Task: estimate the PET-OMat-S+D3(BJ) (machine-learned potential) result for tetrafluorobenzene (space group P2<sub>1</sub>/c, monoclinic) (under 2 GPa).
Answer: lowest zone-center optical phonon frequency (negative if imaginary) 66.72 cm-1

Task: estimate the PET-OMat-S (machine-learned potential) result for TiTaCo<sub>2</sub>Al<sub>4</sub> (space group Pmm2, orthorhombic).
Answer: lowest zone-center optical phonon frequency (negative if imaginary) 70.48 cm-1

Task: estimate the SevenNet-l3i5+D3(BJ) (machine-learned potential) result for C<sub>2</sub>H<sub>8</sub>CdI<sub>2</sub>N<sub>4</sub>Se<sub>2</sub> (space group P2<sub>1</sub>/c, monoclinic).
Answer: lowest zone-center optical phonon frequency (negative if imaginary) 17.80 cm-1

Q: What does DFT (PBEsol) give for Si<sub>3</sub>Sb<sub>4</sub> (space group P-43m, cubic)?
A: The lowest zone-center optical phonon frequency (negative if imaginary) is 50.74 cm-1.